Computed values

Task: estimate the DFT-HSE06 result for Y2FeMoO6 (space group P21/c).
Answer: net magnetic moment μ 0.2 μB/atom

Task: estimate the r²SCAN+U result for La2TbScO6 (space group P21/m) (spin-restricted).
Answer: volume 14 Å^3/atom